| Formula | Space group | Case | Theory | Remark | Lowest stable charge [e] |
|---|---|---|---|---|---|
| ordered Ga0.5Al0.5Sb | #115 | gallium-site nickel (Ni(Ga)), ordered alloy | HSE06 | a charge may not be stable; this method missed its lab check | -2 |
| MgZn3Se4 | P-43m | P on Mg's site, an ordered alloy | DD-RSH-CAM | a charge may not be stable; a further charge may be stable | -2 |